First-principles data

The etch step (*O)2SiF2 + H(g) → (*O)SiHF2 + *O• (H• breaking the Si-O back bond, from the Si side) on α-quartz SiO₂(0001) slab terminated with 9.7 fluorine atoms per nm² (1.44 nm² surface cell) was studied in HSE06-D3(BJ)//r2SCAN+rVV10 with a CCSD(T) cluster correction (remark: this method missed its lab check on barriers; a lower path may exist; semilocal DFT tends to lower or remove radicals' barriers), where its E(TS) − E(adsorbed reactants) equals 2.79 eV, its relative TS energy (separated reactants = 0) equals 2.78 eV, its reverse barrier equals 0.72 eV and its overall forward barrier (maximum energy rise between any two states in reaction order) equals 2.79 eV.

Within RPBE//r2SCAN+rVV10, the etch step (*GeH)(*Si)2Si(OH) + H2O(g) + H2O(g) → (*GeH)(*Si)Si(OH)2 + *SiH + H2O(g) (H2O breaking the Si-Si back bond, with a second H2O as the proton's relay) on Si₀.₅Ge₀.₅(100)-(2×1):H (one H per dimer atom) (Si site with initial bond lengths Si–O 1.66 Å, Si–Si 2.35 and 2.36 Å, Si–Ge 2.47 Å, cleavage of the 2.36 Å bond, 1.22 nm² surface cell) (remark: r2SCAN+rVV10 missed its lab check on barriers; one random arrangement of the alloy) is found to have an E(TS) − E(adsorbed reactants) of 1.86 eV, a relative TS energy (separated reactants = 0) of 1.58 eV and a ΔE‡_rev (adsorbed products → TS) of 1.46 eV.

Within r2SCAN+rVV10, the reaction Ga(C2H5)3(g) → Ga(C2H5)2* + C2H5* (dissociative adsorption; Ga(C2H5)2 goes to the As atom and C2H5 to the Ga atom) at the two atoms of one dimer (bare Ga and bare As) on bare GaAs(001)-c(4×4)α (for the centre dimer of a block in a cell of 1.28 nm²) (remark: this method missed its lab check on barriers; no saddle was found; the barrier from the intact adsorbed state is unknown) is found to have a reaction barrier referenced to the starting point of the path of 0.00 eV.

The reaction Si2Cl6(g) → Si2Cl5* + Cl* (dissociative adsorption) at the two atoms of one dimer (bare Ge and bare Ge) on otherwise H-covered Ge(001) with a (2×1) reconstruction (2.56 nm² surface cell) was studied in HSE06-D3(BJ)//r2SCAN+rVV10 (remark: r2SCAN+rVV10 missed its lab check on barriers; a barrierless path may exist), where its surface reaction barrier from the adsorbed reactant, E_act equals 0.44 eV, its saddle-point energy relative to the separated reactants equals -0.33 eV, its reverse barrier equals 1.91 eV and its max(Ej − Ei) over all states i and later states j of the reaction path equals 0.44 eV.